vdW-DF2 run on In(EtCp) adsorbed on bare Cu(111), coverage 1.14 per nm², intact finished: min. d(In–Cu), adsorbate In to surface Cu = 2.86 angstrom